First-principles data

amorphous InGaZnO4 (cooled at 270 K/ps), O atom (bonded to 2 Ga and 1 Zn at 1.78 to 2.09 Å), defect-free, quenched sample 1 by r2SCAN with semicore states (remark: such values missed their lab check; a learned potential made the glass) -> ¹⁷O C_Q 4.85 MHz